Q: What does r2SCAN meta-GGA give for Y4MnFe2AlO12 in P21/c, monoclinic (remark: not an altermagnet, but too close in energy to one to be ranked)?
A: The maximum spin polarization of the current over all directions is 0.00 %, the largest altermagnetic band splitting is 0.00 eV and the mean altermagnetic band splitting is 0.000 eV.

Task: estimate the r²SCAN+rVV10 result for AuScTe3 in P63/mmc.
Answer: net spin moment 0.0 μ_B/atom

Task: estimate the r2SCAN meta-GGA result for Sn2VO4 in P42/mbc, tetragonal.
Answer: volume 15 Å³/atom

Task: estimate the r²SCAN+rVV10 result for Sc2Te2Se in R-3m, rhombohedral.
Answer: net spin moment 0.0 μ_B/atom

Task: estimate the r2SCAN meta-GGA result for YMo2N5 in Pmmn.
Answer: ΔEf -0.8 eV/atom

Q: What does r²SCAN+rVV10 give for Ag2TiNbS4 in P21/c, monoclinic?
A: The ΔEf is -1.0 eV/atom.

Q: What does r2SCAN meta-GGA give for Li2BiIO6 in R-3, rhombohedral?
A: The ΔEf is -1.2 eV/atom.

Task: estimate the GGA-PBEsol result for Ti3Nb2Mn6Al in P-3m1, trigonal.
Answer: ΔEf -0.2 eV/atom